Simulation summary

orthorhombic Cs₄Ni₃F₁₀ (Cmce)
functional: r2SCAN+U shifted to the HSE06 gap
RI (long-wavelength limit): 1.54
ion-clamped dielectric constant: 2.38
index of refraction n for 589 nm light: 1.55
optical birefringence (λ → ∞): 0.003
refractive-index anisotropy at 589 nm: 0.003
Abbe's number: 75

orthorhombic Sr₂Sn₂Bi (Cmmm)
functional: r2SCAN+rVV10
worst-axis ρ_0λ: 50.5 ×10⁻¹⁶ Ω m²

monoclinic KSmSiSe₄ (P2₁)
functional: r2SCAN+rVV10
electron effective mass along b: 0.68 mₑ
electron m* at 3° relative to the a axis: 0.96 mₑ
effective electron mass at 3° to the ab-plane normal: 12 mₑ

monoclinic Nb₂V₃P₂ (C2/m)
functional: r2SCAN
interband imaginary permittivity ε″ at 3 eV: 19
interband imaginary permittivity ε″ at 5 eV: 9.9

Ba2CdUS5 (Cmc21)
functional: r2SCAN+rVV10
occupied U 5f band centre relative to the VBM: -1.10 eV
S 3p electron count per atom (filled states): 5.0
occupied S 3p band centre relative to the VBM: -2.83 eV

monoclinic Bi₂IrS₄Br (C2/m)
functional: r2SCAN+rVV10
hull distance: 57 meV/atom
cohesion energy: 3.81 eV/atom
calculated density: 7.04 g/cm3
formation energy per atom including spin-orbit coupling: -0.444 eV/atom

tetragonal CuAlOTe (P4/nmm)
functional: r2SCAN
V_zz at the Cu nucleus: 0.74 ×10²¹ V/m²
EFG asymmetry parameter η at the Cu site: 0.00
magnitude of e²qQ/h at the Cu site: 3.95 MHz
highest Cu NQR frequency: 1.98 MHz
V_zz at the Al nucleus: 0.66 ×10²¹ V/m²
EFG asymmetry parameter η at the Al site: 0.00

orthorhombic Rb₂PtPo₂ (Immm)
functional: r2SCAN+rVV10
nearest-neighbour bond length d(Pt–Po): 2.74 Å
nearest-neighbour bond length d(Rb–Po): 3.66 Å